{"compound": "Ge dangling bond (backed by two Si and one Ge) with added OH near the interface of SiO2 on relaxed Si0.25Ge0.75(001)", "system": "0.9 Å from interface 1 on the Si0.25Ge0.75 side", "method": "HISS", "remark": "one site in one model; the site was built around H, so may be tight; a lower structure may be missing; not checked against measurements", "reaction energy for passivation exchanging atoms with gas-phase O2 and H2, Fermi level at mid-gap of Si0.25Ge0.75, exothermic negative [eV]": -3.64, "ΔEr of passivation by H2O releasing 1/2 H2 (ΔEr < 0 exothermic), EF = midgap of Si0.25Ge0.75 [eV]": -0.88}